DFT-r2SCAN run on zirconium platinum phosphide (ZrPtP) [P-6m2, #187], element: Pt finished: mean screening shift of the Pt 4f7/2 core level = 0.75 eV